Within r²SCAN, an O atom (of a hydroxyl; neighbours Ga at 1.87 Å (which has 4 O), Ga at 2.20 Å (5 O), Ga at 2.31 Å (5 O); H at 1.008 Å; 1.01 Å from the defect) at interstitial H (charge +1; as a hydroxyl; nearest metals Ga at 2.2 Å, Ga at 2.4 Å, Ga at 2.7 Å, Ga at 2.7 Å and Ga at 2.8 Å) in indium gallium oxide (amorphous, 1 In per 2 Ga) (remark: such values missed their lab check; a learned potential made the glass; includes a lasting rearrangement of the glass; the sign means little, as η is near 1) is found to have a ¹⁷O QCC (C_Q) of 4.47 MHz and a quadrupolar asymmetry of 0.82. Mg/Hf co-doped rocksalt Al$_{0.67}$Sc$_{0.33}$N with 4.17% Mg and 4.17% Hf on the cation sites (unstressed, disorder represented by a single Al$_{28}$Sc$_{16}$Hf$_2$Mg$_2$N$_{48}$ quasirandom cell) was studied in r²SCAN+rVV10, where its ECN of Hf equals 5.9, its average bond length l$_{av}$ of Hf equals 2.150 Å, its ECN of N equals 5.8 and its average bond length l$_{av}$ of N equals 2.112 Å. The band of the antisymmetric deformation of CH3 bonded to N (8 modes per cell) at the reacting site after the step O-Mo(NMe2)3* → O-MoH(NMe2)2* + MeN=CH2 (earlier: Mo(NMe2)4 binds at O-H and loses NMe2 as HNMe2) on SiO$_2$(101) (α-cristobalite, 4.9 single silanols/nm²) (lateral cell size 1.6 nm²) was studied in rev-vdW-DF2 (remark: not checked against measurements; the product may have lower forms), where its IR intensity per cell with the field normal to the surface equals 22 km/mol. Al(CH3CH(CH2)CH3)3 adsorbed on Al-terminated θ-CuAl2(001) precovered with 1.6 Me-amd per nm² (1.83 nm² cell, Me-amd: N,N'-dimethylacetamidinate) was studied in r²SCAN+rVV10//rev-vdW-DF2 (remark: the same calculation in rev-vdW-DF2 missed its lab check on clean surfaces), where its adsorbate binding energy (negative = attractive) equals -1.38 eV. Within rev-vdW-DF2, the reaction CoCp(CO)2* → CoCp(CO)* + CO* on Si-terminated CoSi2(111) precovered with 8.1 H per nm² (simulation cell of 1.49 nm² in the surface plane) (remark: the layer has a lower arrangement that the search missed) is found to have a length of the breaking Co-C bond in the transition state of 2.08 Å, an abs(ν$_{imag}$) at the TS, rigid slab of 101 cm^-1, a Bader charge on the adsorbate in the transition state (net) of -1.19 e and a ZPE(TS) − ZPE(reactant state) of -0.04 eV. The etch step (*Si)GeCl3 + *Si-Cl → *Si-*Si + GeCl4(g), where the two that stay were already bonded before the step (GeCl4 leaving, with a neighbour's Cl; once the site has reacted with 2 HCl) on (2×1)-reconstructed Si$_{0.5}$Ge$_{0.5}$(100) surface with each dimer atom terminated by one chlorine atom (initial coordination shell of the reacting Ge: 3 Cl at 2.15, 2.16 and 2.16 Å plus 1 Si at 2.45 Å, scissile bond 2.45 Å, supercell area 1.22 nm²) was studied in r²SCAN+rVV10 (remark: includes the strain of a crowded layer; may include the relief of strain in an etched pit; one random arrangement of the alloy), where its Δμ per cell along the outward normal (final minus initial surface, any gaseous product removed) equals 0.04 e Å. gaseous InMe3(OH2) (name: aquatrimethylindium) was studied in binary-encounter-Bethe (BEB) theory on G0W0 levels//ωB97X-D3(BJ) (remark: not checked against measurements), where its electron energy at the peak of the ionisation cross section equals 74 eV. Within r²SCAN ΔSCF on r²SCAN+rVV10 geometries, a surface Cu atom (bonded to 9 Cu, and to C of the adsorbate; 0.1 Å above the adsorbate-free surface's top heavy atom; one of 3 alike) beside the adsorbed product of the step CoCp(CO)2 → Co(C5H5)(CO)* + CO* on pristine copper (111) substrate (adsorbed at an areal density of 1.14/nm²) (remark: its lab check passed, but had no case like this; not fully relaxed in its magnetic state; the product may have lower forms) is found to have a Cu 2p3/2 core-level binding energy relative to E$_F$ (calibrated against one experimental peak) of 933.02 eV, a Cu 2p3/2 CLS relative to the substrate component of 0.21 eV, a Cu 2p3/2 core-level shift excluding final-state screening, relative to the same line of the substrate of 0.30 eV and a screening component of the substrate-referenced copper 2p3/2 binding-energy shift of -0.09 eV. $\mathrm{C_{W}}$ in tungstenite (tungsten disulphide) in P6$_3$/mmc was studied in HSE06 (remark: this charge state isn't settled), where its nearest-neighbour C–S distance, charge state -4 equals 1.74 Å and its off-center displacement of C (charge state -4) equals 1.20 Å. Within r²SCAN+rVV10//rev-vdW-DF2, the reaction Mo(C6H6)2(g) → Mo(s) + C6H6(g) + 3 C2H2(g) (remark: this method missed its lab check, putting depositions too far uphill) is found to have a ΔE$_{elec}$ of reaction of 6.00 eV, a Gibbs free energy change at 200 °C for gaseous reactants and products each at 1 bar of 3.22 eV, a Gibbs free energy change at 300 °C for gaseous reactants and products each at 1 bar of 2.69 eV and a Gibbs free energy change at 400 °C for gaseous reactants and products each at 1 bar of 2.16 eV. Within HISS, $\mathrm{Si_{La}}$ in A-type lanthanum(III) oxide (spin magnetic moments of 0 and 1 μB in charge states +1 and 0, respectively) (remark: one charge is never the lowest (negative U); depends on the cell's size) is found to have a configuration-coordinate difference ΔQ between the q = +1 and q = 0 equilibrium geometries of 3.17 amu^½ Å and a maximum displacement of any atom between the q = +1 and q = 0 geometries of 0.17 Å. Within HSE06 (partly with r²SCAN force constants) + T-matrix and Boltzmann transport, $\mathrm{Si_{Zn}}$ in zinc-blende ZnTe (1×10²⁰ cm⁻³ neutral defects, silicon relaxed off-site into a vacancy–interstitial-like configuration) (remark: the same calculation in r2SCAN missed its lab check) is found to have an average rate of phonon scattering by defects at 0.5 THz from bond-stiffness changes alone of 0.19 ns⁻¹, an average rate of phonon scattering by defects at 1 THz from bond-stiffness changes alone of 6.6 ns⁻¹, an average rate of phonon scattering by defects at 1.5 THz from bond-stiffness changes alone of 53 ns⁻¹ and an average rate of phonon scattering by defects at 2 THz from bond-stiffness changes alone of 60 ns⁻¹.